compound; space group; functional; result
KAuTe; P63/mmc; r²SCAN; B_0 32 GPa
WMoCo2B2; Pmn21; r²SCAN; E_f -0.38 eV/atom